{"compound": "Au Σ11(113) with B", "method": "Our DFT code (PBE)", "grain boundary formation energy [J/m²]": -0.003, "interfacial separation energy [J/m²]": 1.56, "segregation energy of the most weakly bound segregant [eV]": -0.250, "grain boundary expansion [Å]": 0.251}
{"compound": "Σ5(310) symmetric tilt grain boundary of Fe with segregated B and Y", "method": "spin-polarised PBE", "grain boundary formation energy [J/m²]": -1.16, "average segregation energy [eV per solute]": -2.16, "segregation energy of the most weakly bound segregant [eV]": -1.60, "grain boundary expansion [Å]": 1.27}
{"compound": "Al Σ11(113) GB with B solute", "method": "PBE", "grain boundary formation energy [J/m²]": -0.042, "interfacial separation energy [J/m²]": 1.89, "segregation energy of the most weakly bound segregant [eV]": -0.567, "grain boundary expansion [Å]": 0.320}
{"compound": "Σ5(210) symmetric tilt grain boundary of Cu with segregated B and Nb", "method": "Our DFT code (PBE)", "grain boundary formation energy [J/m²]": -0.861, "interfacial separation energy [J/m²]": 3.09, "grain boundary expansion [Å]": 0.945}
{"compound": "Pt Σ11(113) with Bi", "method": "PBE", "grain boundary formation energy [J/m²]": 0.032, "segregation energy of the most weakly bound segregant [eV]": -0.729, "grain boundary expansion [Å]": 0.726}
{"compound": "Al Σ11(113) GB with H solute", "method": "PBE", "grain boundary formation energy [J/m²]": 0.076, "interfacial separation energy [J/m²]": 1.60, "segregation energy of the most weakly bound segregant [eV]": -0.267, "grain boundary expansion [Å]": 0.302}
{"compound": "Σ5(310) symmetric tilt grain boundary of Ta with segregated B and Be", "method": "Our DFT code (PBE)", "grain boundary formation energy [J/m²]": -1.07, "embrittling potency of the solute [eV per solute]": -1.52, "grain boundary expansion [Å]": 0.497}
{"compound": "Σ5(210) symmetric tilt grain boundary of Al with segregated Ga and Ni", "method": "PBE", "grain boundary formation energy [J/m²]": 0.039, "average segregation energy [eV per solute]": -0.567, "segregation energy of the most weakly bound segregant [eV]": -0.225, "grain boundary expansion [Å]": 1.11}
{"compound": "Mo Σ5(210) with C", "method": "PBE", "grain boundary formation energy [J/m²]": 0.161, "segregation energy of the most weakly bound segregant [eV]": -2.61, "grain boundary expansion [Å]": 0.402}
{"compound": "Σ5(310) symmetric tilt grain boundary of Co with segregated B and Ta", "method": "PBE", "grain boundary formation energy [J/m²]": -0.906, "interfacial separation energy [J/m²]": 5.25, "segregation energy of the most weakly bound segregant [eV]": -1.13, "grain boundary expansion [Å]": 1.09}
{"compound": "Al Σ5(210) grain boundary with two Co atoms", "method": "VASP (PBEsol)", "grain boundary formation energy [J/m²]": -0.324, "interfacial separation energy [J/m²]": 2.43, "average segregation energy [eV per solute]": -1.04}
{"compound": "Σ5(310) Pd boundary containing B solute", "method": "VASP (PBEsol)", "grain boundary formation energy [J/m²]": 0.803, "embrittling potency of the solute [eV per solute]": -0.296, "segregation energy of the most weakly bound segregant [eV]": -0.417, "grain boundary expansion [Å]": 0.598}